## GaN (gallium(III) nitride), antisite N on the Ga sublattice, charge +3, spin 1/2, about Cs symmetry, nucleus: Ga with 4 N at 1.94 to 1.96 Å, 4.73 Å from the atom with the most spin, mean of 2 alike
HSE06 results
remark: the sign means little, as η is near 1
quadrupole coupling eQVzz/h of ⁶⁹Ga: -4.30 MHz
field-gradient asymmetry η: 0.93

## β-gallia, C dopant on an O site, charge +3, spin 1/2, on the O site with 3 Ga at a mean 1.91 Å, about C1 symmetry, nucleus: Ga with 3 O at 1.81 to 1.86 Å and 1 C at 2.01 Å, 2.01 Å from the atom with the most spin
DD-PBE0 on HSE06 geometries results
remark: this charge is never the stable one
quadrupole coupling eQVzz/h of ⁶⁹Ga: -36.3 MHz
net spin on the atom (in its Voronoi cell): 0.017 electrons